{"formula": "AgSeTeY", "sg": "Cmm2, no. 35", "xc": "PET-MAD-S 1.6 (machine-learned potential)", "transverse speed of sound in a polycrystal [km/s]": 1.944, "elastic Debye temperature [K]": 215.2}
{"formula": "AgAu6LiZn4", "sg": "I4/mmm, no. 139", "xc": "PET-OMAD-S (machine-learned potential)", "remark": "doubtful: it relaxed to a cell whose proportions differ from the given one's by over 8%", "transverse speed of sound in a polycrystal [km/s]": 1.284, "elastic Debye temperature [K]": 173.8}
{"formula": "Cd3PbSSe3", "sg": "Cm, no. 8", "xc": "SevenNet-0+D3(BJ) (machine-learned potential)", "transverse speed of sound in a polycrystal [km/s]": 1.123, "elastic Debye temperature [K]": 122.1}
{"formula": "BaO18Pb2V6", "sg": "C2, no. 5", "xc": "PBEsol", "transverse speed of sound in a polycrystal [km/s]": 2.089, "elastic Debye temperature [K]": 282.7}
{"formula": "Cu2S3Sc2Te", "sg": "C2, no. 5", "xc": "PBEsol", "transverse speed of sound in a polycrystal [km/s]": 2.737, "elastic Debye temperature [K]": 340.8}
{"formula": "CuO4Zn3", "sg": "Pm-3m, no. 221", "xc": "HSE06+D3(BJ)", "transverse speed of sound in a polycrystal [km/s]": 2.967, "elastic Debye temperature [K]": 471.8}
{"formula": "Ca3PbSn2Te6", "sg": "C2/m, no. 12", "xc": "PET-OMat-S (machine-learned potential)", "transverse speed of sound in a polycrystal [km/s]": 1.971, "elastic Debye temperature [K]": 202.8}
{"formula": "BaCaSnF8", "sg": "Cm", "xc": "PET-MAD-S 1.6 (machine-learned potential)", "transverse speed of sound in a polycrystal [km/s]": 1.940, "elastic Debye temperature [K]": 258.3}
{"formula": "NbSi2Ta2Zr", "sg": "Cm, no. 8", "xc": "PBEsol", "transverse speed of sound in a polycrystal [km/s]": 3.471, "elastic Debye temperature [K]": 450.2}
{"formula": "CoP2RhY", "sg": "I-4m2, no. 119", "xc": "HSE06", "remark": "not the ground state", "transverse speed of sound in a polycrystal [km/s]": 3.691, "elastic Debye temperature [K]": 495.7}
{"formula": "GaGd3O6", "sg": "Cm, no. 8", "xc": "PBEsol", "transverse speed of sound in a polycrystal [km/s]": 1.913, "elastic Debye temperature [K]": 258.5}
{"formula": "Hf2Mn6Ta3Zr", "sg": "Cmmm, no. 65", "xc": "SevenNet-l3i5 (machine-learned potential)", "transverse speed of sound in a polycrystal [km/s]": 1.377, "elastic Debye temperature [K]": 187.7}
{"formula": "ClFH4Mg2Rb2", "sg": "I4/mmm, no. 139", "xc": "PBEsol+D3(BJ)-ATM", "transverse speed of sound in a polycrystal [km/s]": 3.150, "elastic Debye temperature [K]": 418.0}
{"formula": "Ba3SrAsSe2I", "sg": "Pm", "xc": "PBEsol", "transverse speed of sound in a polycrystal [km/s]": 2.010, "elastic Debye temperature [K]": 201.8}
{"formula": "AlHfTi6", "sg": "P-6m2, no. 187", "xc": "PET-MAD-S 1.6 (machine-learned potential)", "transverse speed of sound in a polycrystal [km/s]": 2.796, "elastic Debye temperature [K]": 356.3}
{"formula": "Al3As2Ga3P4", "sg": "P3m1, no. 156", "xc": "PBEsol", "transverse speed of sound in a polycrystal [km/s]": 3.542, "elastic Debye temperature [K]": 424.0}